Task: estimate the r²SCAN+rVV10 result for ZnEt2 adsorbed on bare Cu(100) (coverage 0.99 per nm², intact).
Answer: net Bader charge of the adsorbate -0.10 e and adsorption-induced work function change -0.55 eV

Task: estimate the DFT (r2SCAN) result for H_{O} in cubic Dy₂O₃.
Answer: unpaired-spin count for q = +1 0.0, unpaired-spin count for q = 0 1 and unpaired-spin count for q = -1 0.0

Q: What does RPBE ΔSCF on r²SCAN+rVV10 geometries give for a surface Rh atom (bonded to 9 Rh, and to 2 C of the adsorbate; 0.2 Å above the adsorbate-free surface's top heavy atom; one of 2 alike) beside reacted MgCp2 (split into C5H5Mg (on Rh) and C5H5 (on Rh)) on bare Rh(111) (coverage 1.01 per nm²) (remark: its lab check passed, but had no case like this; other products may be lower)?
A: The EB(Rh 3d5/2) (EF = 0, calibrated to one experimental line) is 307.13 eV and the ΔBE(Rh 3d5/2) vs. the substrate peak is -0.09 eV.

Q: What does optB88-vdW//PBE0-D3(BJ) give for the gas-phase reaction IrCl(CO)3 → Ir(CO)3 + Cl (remark: not checked against measurements)?
A: The ΔHr(T = 298 K) is 370.8 kJ mol⁻¹.

Task: estimate the LC-ωPBE-D3(BJ)/SMD//B3LYP-D4 with no outer waters result for the aqueous conversion of [TiO(H3SiO4)2(H2O)3] (distorted octahedral, singlet, ligand bound by 2 O, protonated at O ×6) to [Ti(H3SiO4)2(OH)2] (tetrahedral, singlet, ligand bound by 2 O, protonated at O ×6) (balanced by liquid water; ligand, in any protonation state: silicate) (remark: not checked against measurements).
Answer: ΔG° at 25 °C -21.7 kJ mol⁻¹

Task: estimate the r²SCAN+rVV10 result for the reaction H2O(g) → OH* + H* (dissociative adsorption; OH goes to the Al adatom and H to the N rest atom) at an adatom and the nearest rest atom (bare Al and bare N) on 2×2 Al adatom structure of clean AlN(0001̄) (slab model with a 1.00 nm² lateral cell).
Answer: Bader partial charge of the reacting nitrogen atom at the transition state -2.38 e, Bader partial charge of the reacting aluminum atom at the transition state 2.45 e, Bader partial charge of the reacting oxygen atom at the transition state -1.31 e and Bader partial charge of the reacting hydrogen atom at the transition state 0.60 e

Task: estimate the ωB97M-V without VV10//ωB97X-D3(BJ) result for gaseous GeCl3(NSi2H6) (name: trichloro(disilylamino)germane) (remark: not checked against measurements).
Answer: mean static electronic polarisability 18.9 Å3

Task: estimate the r²SCAN+rVV10 result for 4-atom Nb cluster on the W(110) surface (lowest total energy among the structures sampled, no cluster-surface reaction) (remark: this method missed its lab check).
Answer: binding energy per atom relative to isolated adatoms (positive = bound) 0.41 eV, energy to remove one atom from the cluster as an isolated adatom 0.62 eV, per-atom energy with the bulk metal as zero 0.02 eV, binding energy per atom relative to free atoms (positive = bound) 6.74 eV and fragmentation energy into adsorbed clusters of 2 and 2 atoms 0.86 eV

Q: What does LAK ΔSCF on r²SCAN geometries give for an Al atom (bonded to 3 O at 1.80 to 1.91 Å, 1 W at 2.65 Å and 1 Al at 2.81 Å; 2.4 Å into the amorphous Al2O3 from the electrode's outer plane) in a stack of W(110)/a-Al₂O₃/W(110) (remark: atoms' shifts narrowly missed their lab check; one small model of the interface; the stack has a lower, rebuilt form; the oxide's binding energies are probably too high)?
A: The EB(Al 2p) relative to EF, calibrated to one measured peak is 73.55 eV.

Task: estimate the HSE06+rVV10 on r²SCAN+rVV10 geometries result for a lone Ir atom on free-standing graphene with a single C vacancy, strained by +2% biaxially (remark: not checked against measurements; the saddle is unconfirmed; leaving the opening costs more).
Answer: Eb for penetration through the sheet, from the landing site 2.60 eV

Task: estimate the PBE0-D3(BJ)//ωB97X-D3(BJ) result for the gas-phase dissociative ionization e⁻ + AlEt2Cl → AlEtCl⁺ + C2H5 + 2 e⁻ (remark: not checked against measurements).
Answer: thermodynamic threshold (T = 0 K) 10.00 eV

Task: estimate the r²SCAN ΔSCF result for the (F_{O}–Ga_{Hf}) defect complex in ordered Hf₀.₅Zr₀.₅O₂ [Pc, No. 7] (polar orthorhombic phase, Hf and Zr in alternate (001) planes, charge 0, on the O site with 2 Hf at 2.04 to 2.13 Å and 1 Zr at 2.17 Å, atom: Hf with 1 F at 2.07 Å and 6 O at 2.09 to 2.23 Å, 2.1 Å from the defect) (remark: such values missed their lab check, which had only other elements; the frozen core may make Hf's shifts 10 to 20% too large).
Answer: Hf 4f core-level shift relative to the perfect crystal 0.26 eV, Hf 4f BE shift due to initial-state effects, relative to the perfect lattice 0.22 eV and screening contribution to the Hf 4f binding-energy shift with respect to the pristine crystal 0.04 eV

Q: What does HSE06 + transition-state theory with r²SCAN prefactors give for an interstitial H₂ molecule in a-InZnO with In:Zn = 1:3 (mean over sites next to voids) (remark: a learned potential made the glass; not checked against measurements)?
A: The log10 of the per-second rate, lowest barrier, for H₂ → metal-site H + hydroxyl at charge 0 and 100 °C is 8.1, the log10 of the per-second rate, lowest barrier, for H₂ → metal-site H + hydroxyl at charge 0 and 250 °C is 9.3 and the log10 of the per-second rate, lowest barrier, for H₂ → metal-site H + hydroxyl at charge 0 and 400 °C is 9.9.

Task: estimate the r²SCAN+SOC result for HfRhSi [Pnma] (r2SCAN structure, axes b < a < c).
Answer: ballistic conductance per unit area across the (111) plane 0.437 ×10¹⁵ S/m²

Q: What does ωB97M-V//ωB97X-D3(BJ) give for the gas-phase dissociation Zr(O)H2⁻ → Zr(O)H + H⁻ (remark: not checked against measurements)?
A: The dissociation energy at 0 K is 3.59 eV.

Task: estimate the r²SCAN+rVV10 result for the reaction RuCpEt(CO)2 → Ru(C5H5)(CO)2* + Et* (RuCpEt(CO)2 = dicarbonyl(cyclopentadienyl)(ethyl)ruthenium) on hydroxylated monoclinic ZrO₂ (1̄11) surface with a bridging OH density of 4.5 nm⁻² (1.33 nm² of surface per supercell) (remark: this method missed its lab check on barriers; a higher saddle may lie on the way; a lower path may exist; the saddle covers only part of the step).
Answer: surface reaction barrier starting from the adsorbed state 2.00 eV and apparent barrier (transition state vs. separated reactants) 1.05 eV

Task: estimate the LAK on r²SCAN geometries result for a Ga atom (bonded to 5 O; 3.97 Å from the defect) at an O vacancy holding one H (charge +1; as H on metal; the missing O was bonded to 2 In and 1 Ga; nearest metals In at 2.0 Å, Ga at 2.0 Å, In at 2.1 Å, Ga at 3.0 Å and In at 3.5 Å) in reduced-density amorphous InGaZnO₄ (ρ = 5.24 g cm⁻³) (remark: such values missed their lab check; a learned potential made the glass).
Answer: C_Q(⁷¹Ga) -8.8 MHz

Q: What does DFT (PBEsol) give for wurtzite Al₀.₇₅Sc₀.₂₅N alloyed with Ga at 33.3% of the cation sites (fully relaxed, one Al₂₀Ga₁₆Sc₁₂N₄₈ SQS, uniform switching through the layered hexagonal (P6_3/mmc) structure) (remark: not checked against measurements)?
A: The energy barrier to polarisation reversal, ΔEb is 171.5 meV per formula unit and the energy offset of the reversed-polarization state from the starting state, without dopant migration is 3.0 meV per formula unit.

Q: What does r²SCAN-D4/SMD//B3LYP-D4 give for the cleavage of the Ti–O bond by H₂O₂ (O–O bond retained) in water for the Ti(OH)₃-OTi(OH)₃ cluster model of TiO₂ (extra explicit waters: 3, etchant: 1 M, path: new group binds to the metal first) (remark: this method missed its lab check; includes the metal's uptake of water; the metal may hold too few waters; forms with a further bridge, which can be much lower, were left out)?
A: The G(INT3) − G(separated reactants) at 25 °C with the bond intact and a new non-water group bound to the metal is -44.1 kJ mol⁻¹, the ΔG(TS4) vs. separated reactants (H transfer, 25 °C) is -8.7 kJ mol⁻¹, the Gibbs energy of the fourth intermediate relative to the separated reactants (with the bond whole and a new group other than water on the metal, 25 °C) is -25.4 kJ/mol, the relative Gibbs energy of transition state 5 (Ti–O scission, 25 °C, separated reactants = 0) is 3.5 kJ mol⁻¹ and the G(product complex) − G(separated reactants) at 25 °C is -23.8 kJ mol⁻¹.

Q: What does DFT (r2SCAN) give for the (N_{O}–Hᵢ) defect complex in MgO [Fm3̄m, No. 225] (charge state 0)?
A: The avg. Bader charge (3 Mg sites, 2.0 Å from defect center) is 1.66 e, the avg. Bader charge (3 Mg sites, 2.4 Å from defect center) is 1.66 e, the avg. Bader charge (3 O sites, 2.6 Å from defect center) is -1.66 e, the q_Bader(O) for one atom 3.1 Å from the defect center is -1.67 e, the q_Bader(Mg) for one atom 3.1 Å from the defect center is 1.67 e and the avg. Bader charge (3 O sites, 3.4 Å from defect center) is -1.67 e.

Task: estimate the r²SCAN+rVV10 result for atomic H adsorbed on bare α-quartz SiO2(0001), closed by siloxane bridges (coverage of 0.70 × 10¹⁴ cm⁻²).
Answer: closest nonbonded contact between adsorbate H and surface O 2.92 Å

Q: What does DFT (r2SCAN) give for an O atom (bonded to 3 In and 1 Ga; to 2 In and 1 Zn without the defect; 3.95 Å from the defect) at interstitial H (charge -1; as a hydroxyl; nearest metals In at 2.6 Å, In at 2.7 Å, In at 3.0 Å, In at 3.0 Å and In at 3.1 Å) in amorphous 3:1:2 indium-gallium-zinc oxide (remark: not checked against measurements; a learned potential made the glass; the structure isn't a minimum in HSE06; it may ionize in a larger cell; metals trap two of the electrons, and in HSE06 such forms are almost never as stable as charge +1; includes a lasting rearrangement of the glass; without the cell's charged background, about 0.2 eV higher per unit of positive charge; with the core hole its sign may differ)?
A: The O 1s binding energy shift in the initial-state approximation, relative to the O mean in the pristine film is -0.45 eV and the initial-state chemical shift of the O 1s XPS binding energy from the same atom's defect-free value is 0.48 eV.

Task: estimate the DFT (PBEsol) result for Hᵢ in BN [F4̄3m, No. 216] (charge state +1) (remark: from a small supercell, whose images affect the defect strongly).
Answer: dNN(H–N) 1.04 Å, dNN(H–B) 1.40 Å, H–N distance to the 2nd nearest N atom 1.65 Å and H–B distance (2nd to 3rd nearest B atoms) 1.84 Å

Q: What does DD-PBE0 give for interstitial H in amorphous In-Ga-Zn-O with an In:Ga:Zn atomic ratio of 2:1:1 (N = 171 atoms, sample 7, EF − E_CBM = 0, with respect to ½H₂) (remark: a learned potential made the glass; not checked against measurements)?
A: The E_form (q = +1, most stable site) is -0.82 eV and the defect formation energy at the lowest-energy site (q = -1, only the hydride counted for q = -1) is 0.26 eV.